Task: estimate the r2SCAN result for Sr2MgAu3Ge4 in P-4m2.
Answer: single-crystal elastic constant C11 108 GPa, single-crystal elastic constant C12 40.6 GPa, single-crystal elastic constant C13 63.8 GPa, single-crystal elastic constant C33 116 GPa, single-crystal elastic constant C44 29.7 GPa and single-crystal elastic constant C66 29.1 GPa